Simulation summary

the transfer of the cyclic ligand from Ni(cyclo[CCHCHCHCH])* to the Al-terminated Ni2Al3(10-11) surface, leaving a bare Ni adatom was studied in harmonic transition-state theory on rev-vdW-DF2 (remark: this method missed its lab check on barriers; the saddle is mainly another motion than the bond's breaking), where its log10 k_fwd (s⁻¹) at 200 °C equals -1.6, its log10 k_fwd (s⁻¹) at 300 °C equals 1.0, its log10 k_fwd (s⁻¹) at 400 °C equals 2.9 and its log10 of the reverse rate constant in s⁻¹ at 300 °C, per site at unit coverages equals 4.5.
Within harmonic transition-state theory on optB88-vdW//rev-vdW-DF2, the surface reaction OH(ads) → H(ads) + O(ads) on Hf/N-terminated HfN(100) (remark: the same calculation in rev-vdW-DF2 missed its lab check on barriers; the barrier may be too low, as DFT didn't follow the whole path) is found to have a log10 k_fwd (s⁻¹) at 200 °C of -3.5, a log10 k_fwd (s⁻¹) at 300 °C of -0.9, a log10 k_fwd (s⁻¹) at 400 °C of 0.9 and a log10 of the reverse rate constant in s⁻¹ at 300 °C, per site at unit coverages of -1.0.
Within harmonic transition-state theory on rev-vdW-DF2, cyclo[CCCH2CH2CCHCH2CH]* → cyclo[CCCH2CH2CCCH2CH]* + H* on Ir(100) (remark: this method missed its lab check on barriers) is found to have a log10 k_fwd (s⁻¹) at 200 °C of 12.2, a log10 k_fwd (s⁻¹) at 300 °C of 12.4, a log10 k_fwd (s⁻¹) at 400 °C of 12.5 and a log10 of the reverse rate constant in s⁻¹ at 300 °C, per site at unit coverages of 6.3.
Within harmonic transition-state theory on r²SCAN+rVV10//rev-vdW-DF2, the dissociation of adsorbed Si3H8 into adsorbed SiH3SiH2SiH2 and H on the Cl-covered, Si-terminated CoSi2(111) surface (9.0 Cl nm⁻²) (1.12 nm² cell) (remark: the same calculation in rev-vdW-DF2 missed its lab check on clean surfaces' barriers; the surface itself rearranges; the layer rearranges into a higher form than its reference, and a lower one may exist; may include a further rebuilding of the surface; a lower path may have been missed) is found to have a log10 k_fwd (s⁻¹) at 200 °C of -9.8, a log10 k_fwd (s⁻¹) at 300 °C of -6.0, a log10 k_fwd (s⁻¹) at 400 °C of -3.4, a log10 of the reverse rate constant in s⁻¹ at 300 °C, per site at unit coverages of 0.2 and a log10(s_r) at 300 °C, with s_r the reactive sticking coefficient without blocking by the layer of -19.5.
Within harmonic transition-state theory on rev-vdW-DF2, the loss of one O atom from adsorbed MoOCl3 to the Mo(110) surface, leaving MoCl3* and O*, at an aluminum precoverage of 14.3 atoms per nm² (1.12 nm² cell) (remark: this method missed its lab check on clean surfaces' barriers; it may split as it lands; may be too fast, as any rise to the separated fragments isn't counted; further bonds break past the saddle) is found to have a log10 k_fwd (s⁻¹) at 200 °C of 9.7, a log10 k_fwd (s⁻¹) at 300 °C of 10.3 and a log10 k_fwd (s⁻¹) at 400 °C of 10.6.
Within harmonic transition-state theory on rev-vdW-DF2, the reaction Ru(EtCp)2* → Ru(EtCp)* + (EtCp)* on Al-terminated RuAl(100) precovered with 2.5 CH3 per nm² (1.61 nm² cell) (remark: this method missed its lab check on clean surfaces' barriers; the saddle has no imaginary mode on a rigid slab; DFT didn't follow the whole path; may be too fast, as any rise to the separated fragments isn't counted) is found to have a log10 k_fwd (s⁻¹) at 200 °C of -11.4, a log10 k_fwd (s⁻¹) at 300 °C of -7.3, a log10 k_fwd (s⁻¹) at 400 °C of -4.4 and a log10(s_r) at 300 °C, with s_r the reactive sticking coefficient without blocking by the layer of -16.0.
CH3Cl* → CH3* + Cl* on Al/Cu-terminated η2-CuAl(001) (axes b < c < a) was studied in harmonic transition-state theory on r²SCAN+rVV10//rev-vdW-DF2 (remark: the same calculation in rev-vdW-DF2 missed its lab check on barriers), where its log10 k_fwd (s⁻¹) at 200 °C equals 8.4, its log10 k_fwd (s⁻¹) at 300 °C equals 9.1, its log10 k_fwd (s⁻¹) at 400 °C equals 9.7, its log10 of the reverse rate constant in s⁻¹ at 300 °C, per site at unit coverages equals -11.1 and its log10 of the reactive sticking probability at 300 °C equals -1.8.
Br loss from SiHBr2* to give SiHBr* and Br* on the Si-terminated (10-11) facet of hexagonal-phase MoSi2 was studied in harmonic transition-state theory on RPBE//rev-vdW-DF2 (remark: the surface itself rearranges; a bond is so stretched that an adsorbate may be little more than its pieces; the path may not begin at the reactant's pose), where its log10 k_fwd (s⁻¹) at 200 °C equals 9.4, its log10 k_fwd (s⁻¹) at 300 °C equals 10.0 and its log10 k_fwd (s⁻¹) at 400 °C equals 10.4.
Within harmonic transition-state theory on r²SCAN+rVV10//rev-vdW-DF2, the Rh(111) surface step CH3CH2I(a) → CH2CH2I(a) + H(a) (1.9 MeCp/nm² preadsorbed) (1.57 nm² cell) (remark: the same calculation in rev-vdW-DF2 missed its lab check on clean surfaces' barriers; only an estimate, as no saddle converged; the slab's lower magnetic state isn't used; may be too fast, as any rise to the separated fragments isn't counted; a reactant or product has no intact minimum; further bonds break past the saddle) is found to have a log10 k_fwd (s⁻¹) at 200 °C of 4.5, a log10 k_fwd (s⁻¹) at 300 °C of 5.9 and a log10 k_fwd (s⁻¹) at 400 °C of 6.9.
the reaction Ru(chd)(CO)3* → Ru(CO)3* + chd* on Ru(0001) precovered with 7.5 CO per nm² (1.59 nm² cell, chd: 1,3-cyclohexadiene) was studied in harmonic transition-state theory on rev-vdW-DF2 (remark: this method missed its lab check on clean surfaces' barriers; the barrier may be too high, as the path starts above the reactants' lowest state; the path may rise further; only an estimate, as no saddle converged; may be too fast, as any rise to the separated fragments isn't counted), where its log10 k_fwd (s⁻¹) at 200 °C equals -13.8, its log10 k_fwd (s⁻¹) at 300 °C equals -9.0, its log10 k_fwd (s⁻¹) at 400 °C equals -5.6 and its log10(s_r) at 300 °C, with s_r the reactive sticking coefficient without blocking by the layer equals -0.9.
Within harmonic transition-state theory on r²SCAN+rVV10//rev-vdW-DF2, Ta(CH3)2(NH)Cl* dissociation into Ta(CH3)(NH)Cl* + CH3* on the nitrogen-terminated (10-11) surface of ε-TaN (remark: the same calculation in rev-vdW-DF2 missed its lab check on barriers) is found to have a log10 k_fwd (s⁻¹) at 200 °C of 6.2, a log10 k_fwd (s⁻¹) at 300 °C of 7.5, a log10 k_fwd (s⁻¹) at 400 °C of 8.4 and a log10 of the reverse rate constant in s⁻¹ at 300 °C, per site at unit coverages of 0.7.
the reaction Cu(Cp)* → Cu(cyclo[CCHCHCHCH])* + H* on Al/Cu-terminated θ-CuAl2(101) was studied in harmonic transition-state theory on RPBE//rev-vdW-DF2, where its log10 k_fwd (s⁻¹) at 200 °C equals 0.1, its log10 k_fwd (s⁻¹) at 300 °C equals 2.3, its log10 k_fwd (s⁻¹) at 400 °C equals 3.9 and its log10 of the reverse rate constant in s⁻¹ at 300 °C, per site at unit coverages equals 5.0.
Within harmonic transition-state theory on optB88-vdW//rev-vdW-DF2, the reaction AlH3F* + ZrF3* → ZrHF3* + AlH2F* on Al-terminated D023-ZrAl3(110) (remark: the same calculation in rev-vdW-DF2 missed its lab check on barriers) is found to have a log10 of the forward rate coefficient in s⁻¹ per surface site at 200 °C, for unit coverages of the reactants of 10.3, a log10 of the forward rate coefficient in s⁻¹ per surface site at 300 °C, for unit coverages of the reactants of 10.8, a log10 of the forward rate coefficient in s⁻¹ per surface site at 400 °C, for unit coverages of the reactants of 11.2 and a log10 of the reverse rate constant in s⁻¹ at 300 °C, per site at unit coverages of 4.1.
the reaction Cu(cyclo[CCHCHCHCH])(P(CH3)3)* → Cu(P(CH3)3)* + cyclo[CCHCHCHCH]* on Cu(111) was studied in harmonic transition-state theory on rev-vdW-DF2 (remark: this method missed its lab check on barriers; an adsorbate's ring lies on the surface, and has nearly left its metal), where its log10 k_fwd (s⁻¹) at 200 °C equals 4.5, its log10 k_fwd (s⁻¹) at 300 °C equals 6.1 and its log10 k_fwd (s⁻¹) at 400 °C equals 7.3.
Within harmonic transition-state theory on optB88-vdW//rev-vdW-DF2, the reaction CH3N(CH3)CH2CHN(CH3)CH3* → CH3N(CH3)CHCH2* + N(CH3)2* on Ni/Si-terminated NiSi(010) (axes b < a < c) (remark: the same calculation in rev-vdW-DF2 missed its lab check on barriers) is found to have a log10 k_fwd (s⁻¹) at 200 °C of 1.8, a log10 k_fwd (s⁻¹) at 300 °C of 4.0, a log10 k_fwd (s⁻¹) at 400 °C of 5.6 and a log10 of the reverse rate constant in s⁻¹ at 300 °C, per site at unit coverages of -4.9.